{"formula": "reaction of the F⁻ anion with Si(OH)2F–OSiH3 (model compound for SiO2) that cleaves the Si–O linkage in water", "case": "2 further explicit waters, etchant at 1 mol/L, associative path", "xc": "ωB97M-V/C-PCM//B3LYP-D4", "remark": "this method missed its lab check", "Gibbs energy change ΔG for forming the prereaction complex from the separated reactants at 25 °C [kJ/mol]": -6.5, "ΔG of TS1 for Si-F bond formation at 25 °C with respect to the separate reactants [kJ/mol]": 4.3, "free energy ΔG of the reaction intermediate referenced to infinitely separated reactants (adduct, 25 °C) [kJ/mol]": -18.2, "G(TS2) − G(separated reactants) for the Si–O bond-breaking step at 25 °C [kJ/mol]": 36.7, "Gibbs energy ΔG of the post-reactive complex relative to the reactants at infinite separation (25 °C) [kJ/mol]": -5.5}
{"formula": "scission of the Si-N bond of SiF3-NHSiH3 (a Si3N4 model cluster) by OH⁻ in aqueous solution", "case": "1 further explicit water, etchant at 1 mol/L, associative path", "xc": "PBE0-D3(BJ)/SMD//B3LYP-D4", "remark": "this method missed its lab check; with so few waters the separated reactants lie too high, so the etchant seems too reactive", "Gibbs energy change ΔG for forming the prereaction complex from the separated reactants at 25 °C [kJ/mol]": -28.4, "Gibbs energy change at 25 °C on going from the separated reactants to transition state 1 (Si-O formation accompanied by 2 H transfers) [kJ/mol]": 16.0, "free energy ΔG of the reaction intermediate referenced to infinitely separated reactants (adduct, 25 °C) [kJ/mol]": -98.8, "ΔG(separated reactants → TS2) for Si–N bond cleavage with 2 transfers of H at 25 °C [kJ/mol]": -35.4, "Gibbs energy ΔG of the post-reactive complex relative to the reactants at infinite separation (25 °C) [kJ/mol]": -113.5}
{"formula": "oxidation of the Ge–Si bond in the SiGe cluster model Ge(SiH3)(OH)F-SiH3 by HO2⁻ in water", "case": "3 further explicit waters, etchant at 1 mol/L, multistep oxidation", "xc": "LC-ωPBE-D3(BJ)/SMD//B3LYP-D4", "remark": "this method missed its lab check", "Gibbs energy change ΔG for forming the prereaction complex from the separated reactants at 25 °C [kJ/mol]": -1.1, "IM1 Gibbs energy minus the sum of the isolated reactant Gibbs energies (bond unbroken, T = 25 °C) [kJ/mol]": 1.0, "G_IM2 − ΣG(isolated reactants) at 25 °C (bond-cleaved intermediate with the vacated site unoccupied) [kJ/mol]": -1.7, "Gibbs energy of the third transition state relative to the separated reactants (Ge-O forms, O-O breaks and H transfer, 25 °C) [kJ/mol]": 42.1, "Gibbs energy ΔG of the post-reactive complex relative to the reactants at infinite separation (25 °C) [kJ/mol]": -483.0}
{"formula": "Si-Si bond cleavage in Si(OH)3-SiH(SiH3)2 (a cluster model of silicon) by F⁻ in aqueous solution", "case": "3 further explicit waters, etchant at 1 mol/L, associative path", "xc": "LC-ωPBE-D3(BJ)/SMD//B3LYP-D4", "remark": "this method missed its lab check", "Gibbs energy change ΔG for forming the prereaction complex from the separated reactants at 25 °C [kJ/mol]": 17.9, "ΔG of TS1 for Si-F bond formation at 25 °C with respect to the separate reactants [kJ/mol]": 47.8, "G(first intermediate, adduct) − G(separated reactants) at 25 °C [kJ/mol]": 36.9, "G_rel of the second TS (Si–Si bond rupture, 25 °C, zero at the isolated reactants) [kJ/mol]": 51.3, "free energy of intermediate 2, with the bond cleaved and a new group on the centre, relative to the isolated reactants at 25 °C [kJ/mol]": 25.6, "Gibbs free energy of TS3 (H transfer) relative to the separated reactants at 25 °C [kJ/mol]": 36.3}
{"formula": "aqueous cleavage of the Ga-O bond of Ga(OH)2(H2O)-OSn(OH)3 (a cluster model of an oxide of In, Ga, Zn or Sn, such as IGZO or ITO) by water", "case": "3 further explicit waters, in pure water, hydrolysis", "xc": "r2SCAN-D4/SMD//B3LYP-D4", "remark": "this method missed its lab check; includes the metal's uptake of water; the metal may hold too few waters; forms with a further bridge, which can be much lower, were left out", "Gibbs energy change ΔG for forming the prereaction complex from the separated reactants at 25 °C [kJ/mol]": -84.4, "free energy barrier to Ga–O bond breaking measured from the isolated reactants at 25 °C [kJ/mol]": -51.8, "Gibbs energy ΔG of the post-reactive complex relative to the reactants at infinite separation (25 °C) [kJ/mol]": -69.4}
{"formula": "the aqueous oxidation of the Ge-Si bond of GeH2(OH)-SiH3 (a cluster model of SiGe) by H2O2 with HCl", "case": "3 further explicit waters, etchant at 1 mol/L, its parts already together, multistep oxidation", "xc": "ωB97M-V/C-PCM//B3LYP-D4", "remark": "this method missed its lab check", "Gibbs energy change ΔG for forming the prereaction complex from the separated reactants at 25 °C [kJ/mol]": 4.4, "IM1 Gibbs energy minus the sum of the isolated reactant Gibbs energies (bond unbroken, T = 25 °C) [kJ/mol]": 53.0, "G_IM2 − ΣG(isolated reactants) at 25 °C (bond-cleaved intermediate with the vacated site unoccupied) [kJ/mol]": 46.6, "Gibbs energy of the third transition state relative to the separated reactants (Ge-O forms, O-O breaks and H transfer, 25 °C) [kJ/mol]": 81.4, "Gibbs energy ΔG of the post-reactive complex relative to the reactants at infinite separation (25 °C) [kJ/mol]": -445.7}
{"formula": "aqueous Ge–N bond cleavage by HF and H3O⁺ in the GeF3-NHGe(OH)3 cluster model of an oxidized germanium nitride surface", "case": "3 further explicit waters, etchant at 1 mol/L, its parts already together, associative path", "xc": "ωB97M-V/C-PCM//B3LYP-D4", "remark": "this method missed its lab check", "Gibbs energy change ΔG for forming the prereaction complex from the separated reactants at 25 °C [kJ/mol]": 42.9, "G(first intermediate, adduct) − G(separated reactants) at 25 °C [kJ/mol]": 17.7, "relative Gibbs energy of TS2 (3 H transfers, 25 °C, separated reactants = 0) [kJ/mol]": 28.0, "relative free energy at 25 °C of the adduct formed as the second intermediate, with the sum of the isolated reactants set to zero [kJ/mol]": 10.1, "ΔG of TS3 vs. separated reactants (Ge-F bond forming, 2 H transfers, 25 °C) [kJ/mol]": -1.6, "Gibbs energy ΔG at 25 °C of the third intermediate (an adduct) referenced to infinitely separated reactants [kJ/mol]": -45.5}
{"formula": "oxidation of the Si-C bond of Si(OH)F2-CH3 (model cluster, low-k organosilicate) by aqueous HO2⁻", "case": "3 further explicit waters, etchant at 1 mol/L, multistep oxidation", "xc": "ωB97M-V/SMD//B3LYP-D4", "remark": "this method missed its lab check", "Gibbs energy change ΔG for forming the prereaction complex from the separated reactants at 25 °C [kJ/mol]": -19.3, "ΔG of TS1 for Si-O bond formation at 25 °C with respect to the separate reactants [kJ/mol]": 23.0, "free energy ΔG of the reaction intermediate referenced to infinitely separated reactants (adduct, 25 °C) [kJ/mol]": -10.6, "Gibbs energy ΔG of the post-reactive complex relative to the reactants at infinite separation (25 °C) [kJ/mol]": -365.5}
{"formula": "the aqueous cleavage of the Ge-Ge bond of GeH2(GeH3)-GeH3 (a cluster model of germanium) by HF2⁻", "case": "1 further explicit water, etchant at 1 mol/L, direct path with no adduct", "xc": "PBE0-D3(BJ)/SMD//B3LYP-D4", "remark": "this method missed its lab check; with so few waters the separated reactants lie too high, so the etchant seems too reactive", "Gibbs energy change ΔG for forming the prereaction complex from the separated reactants at 25 °C [kJ/mol]": 32.0, "Gibbs energy of the transition state relative to the separated reactants (2 Ge-F bonds form, Ge-Ge breaks and H transfer, 25 °C) [kJ/mol]": 151.4, "Gibbs energy ΔG of the post-reactive complex relative to the reactants at infinite separation (25 °C) [kJ/mol]": 58.4}
{"formula": "Hf(OH)3–OHf(OH)3 + H2O (aqueous Hf–O cleavage, HfO2 cluster model)", "case": "2 further explicit waters, in pure water, hydrolysis", "xc": "LC-ωPBE-D3(BJ)/SMD//B3LYP-D4", "remark": "this method missed its lab check; includes the metal's uptake of water; the metal may hold too few waters; forms with a further bridge, which can be much lower, were left out", "Gibbs energy change ΔG for forming the prereaction complex from the separated reactants at 25 °C [kJ/mol]": -79.2, "free energy barrier to Hf–O bond breaking measured from the isolated reactants at 25 °C [kJ/mol]": -27.6, "Gibbs energy ΔG of the post-reactive complex relative to the reactants at infinite separation (25 °C) [kJ/mol]": -29.1}
{"formula": "oxidation of the Ge–Si bond in the SiGe cluster model GeH(SiH3)(OH)-SiH3 by ClO⁻ in water", "case": "3 further explicit waters, etchant at 1 mol/L, multistep oxidation", "xc": "r2SCAN-D4/SMD//B3LYP-D4", "remark": "this method missed its lab check", "Gibbs energy change ΔG for forming the prereaction complex from the separated reactants at 25 °C [kJ/mol]": 16.2, "ΔG of TS1 for Si-O bond formation at 25 °C with respect to the separate reactants [kJ/mol]": 35.6, "G_rel (intermediate, scissile bond intact, 25 °C, zero at separated reactants) [kJ/mol]": 21.4, "Gibbs energy of the second transition state relative to the separated reactants (Ge-O forms, Ge-Si breaks and O-Cl breaks, 25 °C) [kJ/mol]": 14.7, "Gibbs energy ΔG of the post-reactive complex relative to the reactants at infinite separation (25 °C) [kJ/mol]": -401.5}
{"formula": "aqueous cleavage of the Si-Sb bond of SiF3-SbH2 (a cluster model of antimony-doped silicon) by HF", "case": "3 further explicit waters, etchant at 1 mol/L, associative path", "xc": "ωB97M-V/C-PCM//B3LYP-D4", "remark": "this method missed its lab check", "Gibbs energy change ΔG for forming the prereaction complex from the separated reactants at 25 °C [kJ/mol]": 40.2, "ΔG_TS1 referenced to the separate reactants (Si–F bond making and H transfer, T = 25 °C) [kJ/mol]": 40.5, "G(first intermediate, adduct) − G(separated reactants) at 25 °C [kJ/mol]": 20.2, "Gibbs free energy of TS2 (Si–O bond formation) relative to the separated reactants at 25 °C [kJ/mol]": 64.4, "relative free energy at 25 °C of the adduct formed as the second intermediate, with the sum of the isolated reactants set to zero [kJ/mol]": 54.3, "free-energy change from the separated reactants to the third transition state at 25 °C (breaking of the Si-Sb bond and transfer of 2 H) [kJ/mol]": 67.9}